According to HSE06-D3(BJ)//r²SCAN+rVV10, the ligand transfer F* + AlCl(CH3)2 → CH3* + AlFCl(CH3), which hands CH3 to a top Ti atom (originally bonded to 4 O and 2 F) on fluorinated anatase TiO2(101), with 10.3 F per nm² (1.16 nm² cell) (remark: r2SCAN+rVV10 missed its lab check on barriers; a higher saddle may lie on the way; its electronic state is in doubt; the path was followed in a higher electronic state) has an activation energy from the adsorbed state of 0.46 eV.
According to HSE06-D3(BJ)//r²SCAN+rVV10, the etch step (*Ge)2(*GeH)Ge(OH) + HCl(g) → (*Ge)2GeCl(OH) + *GeH2 (HCl breaking the Ge-Ge dimer bond) on Ge(100)-(2×1) fully covered by OH–Ge–Ge–H dimers, all oriented the same way within the row (at the Ge that loses its 2.51 Å bond, starting from O at 1.80 Å and Ge at 2.44, 2.45, 2.51 Å, 1.28 nm² surface cell) (remark: r2SCAN+rVV10 missed its lab check on barriers; a higher saddle may lie on the way; a lower path may exist; a proton is already shared or passed in the adsorbed state) has an activation energy from the adsorbed state of 1.76 eV.
According to HSE06-D3(BJ)//r²SCAN+rVV10, the reaction O-H* + Ti(OEt)4 → O-Ti(OEt)3* + EtOH (first ligand exchange) on hydroxylated α-Al<sub>2</sub>O<sub>3</sub>(0001) surface bearing 15.3 bridging OH per nm² (simulation cell of area 1.37 nm²) (remark: r2SCAN+rVV10 missed its lab check on barriers) has an activation energy from the adsorbed state of 0.48 eV, a saddle-point energy relative to the reactant asymptote of -1.24 eV, a reverse barrier height measured from the adsorbed product state of 0.67 eV and an overall activation energy (maximum energy increase from any state to any later state, including desorption) of 0.79 eV.
According to RPBE//r²SCAN+rVV10, the reaction O-SiCl3* + N2H4 → O-SiCl2(NHNH2)* + HCl (co-reactant's ligand exchange; following O-H* + SiCl4 → O-SiCl3* + HCl; the grafted Si is bonded to one O of the surface) on α-cristobalite SiO<sub>2</sub>(101) surface with 4.9 single silanol groups/nm² (simulation cell of area 1.63 nm²) (remark: r2SCAN+rVV10 missed its lab check on barriers; a lower path may exist) has an activation energy from the adsorbed state of 0.86 eV, a saddle-point energy relative to the reactant asymptote of 0.38 eV, a reverse barrier height measured from the adsorbed product state of 0.25 eV and an overall activation energy (maximum energy increase from any state to any later state, including desorption) of 0.86 eV.
At the r²SCAN+rVV10 level, the etch step (*Si)2(*SiH)Si(OH) + HBr(g) → (*Si)2(*SiH)SiBr + H2O(g) (HBr replacing OH) on Si(100)-(2×1) bearing one H and one OH per dimer, with the OH groups lined up along one side of the row (cell area 1.18 nm²) (remark: this method missed its lab check on barriers; a higher saddle may lie on the way; the saddle covers only a later part of the step; the surface is metastable, as it has a lower form) shows an activation energy from the adsorbed state of 0.49 eV.
At the ωB97M-V//r²SCAN+rVV10 level, the ligand transfer F* + ZrCl4 → Cl* + ZrFCl3, which hands Cl to a top Zn atom (originally bonded to 4 F and 1 O) on fluorinated ZnO(10-10) in the wurtzite structure, 11.9×10¹⁴ F/cm² (cell area 1.34 nm²) (remark: r2SCAN+rVV10 missed its lab check on barriers; a higher saddle may lie on the way; other bonds change too; the surface is metastable, as it has a lower form) shows an activation energy from the adsorbed state of 0.39 eV.
At the ωB97M-V//r²SCAN+rVV10 level, the reaction PH3(g) + CH3* → PH2* + CH4(g) (exchange with a surface group; the molecule's H atom bonds to the surface group's C atom, and the rest of the molecule stays on the surface) at a surface Ga atom on otherwise clean GaAs(111)A-2×2 (H* on an As next to the site, 1.66 nm² cell) (remark: not checked against measurements) shows an activation energy from the adsorbed state of 1.36 eV, a ΔE<sub>TS</sub> with reactants at infinite separation as reference of 0.76 eV and a reverse reaction barrier relative to the adsorbed product state of 1.67 eV.
According to HSE06-D3(BJ)//r²SCAN+rVV10, the reaction N-H* + Ti(OEt)4 → N-Ti(OEt)3* + EtOH (first ligand exchange) on β-Si<sub>3</sub>N<sub>4</sub>(0001) terminated with 6.0 NH<sub>2</sub> and 6.0 NH groups per nm² (simulation cell of area 1.50 nm²) (remark: r2SCAN+rVV10 missed its lab check on barriers) has an activation energy from the adsorbed state of 0.70 eV, a saddle-point energy relative to the reactant asymptote of -0.43 eV, a reverse barrier height measured from the adsorbed product state of 0.20 eV and an overall activation energy (maximum energy increase from any state to any later state, including desorption) of 1.02 eV.